Simulation summary

crystal	case	theory	remark	Ru-C bond length in the transition state (breaking bond) [Å]	modulus of the imaginary harmonic frequency of the transition structure on a rigid slab [cm-1]	q_ads(TS), net Bader charge [e]	ΔE_ZPE‡ for the forward reaction [eV]
reaction Ru(tmm)(CO)3* → Ru(CO)3* + tmm* on Ru(0001) precovered with 10.1 H per nm²	1.59 nm² cell, tmm: trimethylenemethane	rev-vdW-DF2	the search may have missed a lower arrangement of the layer; DFT didn't follow the whole path	2.18	126	-0.98	-0.08